[r2SCAN+SOC] ordered W0.25Mo0.75 in #225, Fe_Mo defect (next to 4 Mo and 4 W), 16.7% Fe (remark: doubtful: the moment doesn't fit the electron count, so bands are partly filled on this k-mesh): calculated gap between filled and empty levels = 0.000 eV
[HSE06] In3Al4As7 in #8, O_As defect (site 1 of 7), 1 in 21: calculated gap between filled and empty levels = 0.000 eV